Computed values

Calculations on oxygen vacancy with incorporated nitrogen near the interface between amorphous HfO₂ and the amorphous InGaZn₄O₇ beneath it (0.2 Å into the amorphous HfO2 from interface 1) with HISS (remark: one site in one model; includes a wider rearrangement of the stack; the same calculation in HSE06 missed its lab check) yield a transition level above valence band of amorphous InGaZn4O7 (+3/+2) of 1.51 eV.
With DFT-HSE06, we obtain for an O vacancy with added H near the interface of amorphous Al2O3 on amorphous InGaZn4O7 (1.9 Å into the amorphous Al2O3 from interface 1) (remark: one site in one model; one charge is only metastable; the passivant doesn't stay bonded at the defect; this method missed its lab check) a transition level above valence band of amorphous InGaZn4O7 (+3/+1) of 2.87 eV.